First-principles data

| Crystal | System | Method | Remark | Quadrupole coupling C_Q of ¹⁷O [MHz] |
|---|---|---|---|---|
| amorphous InGaZnO4 of low density (5.24 g/cm³) | O atom (bonded to 1 In and 2 Zn at 1.90 to 1.99 Å), defect-free, quenched sample 4 | r²SCAN with semicore states | such values missed their lab check; a learned potential made the glass | 4.97 |